First-principles data

At the r2SCAN+D3(BJ)-ATM+SOC level, NbMoSe2S2 (P3m1) (P3m1 order with 20% unlike pairs) shows a density of states within about 0.4 eV of the Fermi energy of 0.386 states/eV per atom.
According to HSE06@PBE, CdMg3O4 (P3m1) has a calculated smallest valence-to-conduction band gap at the same k-point of 2.576 eV.
At the GGA-PBEsol level, anatase (TiO₂) shows an average electron effective mass of 0.56 mₑ. Measurements on it find an electron mass of 1 m_e (anatase, approximate).
At the WC level, hexagonal Na₃Sb (+0.75% (0001) biaxial strain) shows an average electron effective mass of 0.07 mₑ.
At the DFT-LDA level, CuBiCl4 (C2/m) (remark: doubtful) shows a harmonic mean of the directional hole effective masses of 1.498 mₑ.
At the r²SCAN level, Ti₇NiSi₈ (Pm) (-2.4% (001) biaxial strain) shows a volume of 14 Å³/atom.
According to WC, YScN₂ (P4/mmm) (+1.8% shear, axes [001] and [110]) has an E(ε) − E(0) of 1.838 meV/atom and a σ_shear of 2.551 GPa.
At the HSE06@PBE level, LuYO₃ (P3m1) shows a calculated Eg of 6.2 eV.
According to mBJ, Ga₆AlSb₂As₅ (Cm) has a harmonic mean of the directional hole effective masses of 0.157 mₑ.
According to PBE+U, FeNi₄W₃O₁₆ (C2) has a unit-cell parameter a of 9.219 angstrom, a b-axis length of 11.36 angstrom, a length of lattice vector c of 5.021 angstrom and a cell angle beta (conventional cell) of 91.10 deg.
At the GGA-PBEsol level, LaSnAlTiO₆ (F4̄3m) (remark: doubtful: it includes the strain energy of another functional's geometry) shows a formation enthalpy of -2.8 eV atom⁻¹.
At the CHGNet 0.3.0 (machine-learned potential) level, MgZrO₃ (Cm) (-3.6% (001) biaxial strain) shows a volume of 12 Å³/atom.
At the SevenNet-0 (machine-learned potential) level, ZrNi₄Zn (F4̄3m) (-1.6% [001] uniaxial strain) shows an E(ε) − E(0) of 1.136 meV/atom and a uniaxial stress (tension positive) of -1.736 GPa.
According to MACE-MPA-0+D3(BJ) (machine-learned potential), Cd₂AsBr (P3m1) (+1% (0001) biaxial strain) has a lowest optical-branch frequency at the BZ center (negative for an imaginary mode) of 26.98 cm-1.
At the GGA-PBEsol level, CuZnO₂ (R3m) shows a density of states within about 0.2 eV of the Fermi energy of 0.635 states/eV per atom and a Fermi velocity averaged over the Fermi surface of 2.385 10⁵ m/s.
At the HSE06@PBE level, PAsO₄ (Pnma) (-0.8% (001) biaxial strain) shows a calculated smallest valence-to-conduction band gap at the same k-point of 6.389 eV.